## LiPF6 [R-3]
r2SCAN results
basal-plane hole effective mass: 27 m0
m*h,∥c: 28 m0

## C17H10AgF5N4O2 [P-1]
r²SCAN+rVV10 shifted to the HSE06 gap results
direct-transition absorption onset at α = 1 × 10⁴ cm⁻¹: 3.02 eV
computed excess of the optical onset over the energy gap: 0.20 eV
direct-transition absorption onset at α = 10 × 10⁴ cm⁻¹: 3.50 eV
direct optical absorption coefficient α at λ = 589 nm: 0.00 per μm
photovoltaic efficiency limit of a 0.5 μm film from direct optical transitions: 4.4 %